Calculated properties

transition state in the aqueous cleavage of the Si-O bond of Si(C2H5)(CH3)2-OSiH3 (a cluster model of a silylated oxide or low-k film) by HF with H3O⁺, 3 further explicit waters, etchant at 1 mol/L, its parts already together, direct path with no adduct; at this point: Si-F forms, Si-O breaks and 3 H transfers by ωB97M-V/SMD//B3LYP-D4 → Wiberg bond order between the central Si and the leaving O 0.41, IAO charge on the central Si atom 1.51 e, IAO atomic charge on the departing O atom -0.85 e, Wiberg bond index of the forming Si–F bond 0.20